We ran vdW-DF3-opt1 on the (110) surface of Ba2Zn [I4/mmm] (14.3 Å film) (remark: doubtful: it includes the strain energy of another functional's geometry) and found that its surface energy σ is 0.48 J/m².

We ran DFT-PBEsol on BaRhGe3 (100) [I4mm] (11.3 Å film) and found that its surface energy σ is 0.92 J/m².

When the (100) surface of Sn2MnTe4 [C2/m] (6.8 Å film) is calculated with DFT-HSE06 (remark: doubtful: it includes the strain energy of another functional's geometry), the surface energy σ is 0.25 J/m².

When In2Al2PAs3 (11-20) [P3m1] (4.1 Å film) is calculated with DFT-HSE06, the surface energy σ is 0.47 J/m².

When La3In2Ge (10-10) [P-3m1] (18.6 Å film) is calculated with PET-MAD-S 1.6 (machine-learned potential), the surface energy σ is 0.88 J/m².

When the (100) surface of Y2Ni2Cu3 [C2/m] (13.2 Å film) is calculated with BEEF-vdW (remark: doubtful: it includes the strain energy of another functional's geometry), the surface energy σ is 1.10 J/m².

We ran DFT-PBEsol on MgZnS2 (010) [Pmc2_1] (13.5 Å film) and found that its surface energy σ is 0.58 J/m².

When Zr5Ti4Ir4 (110) [I4/m] (22.4 Å film) is calculated with DFT (LDA) (remark: doubtful: it includes the strain energy of another functional's geometry), the surface energy σ is 2.59 J/m².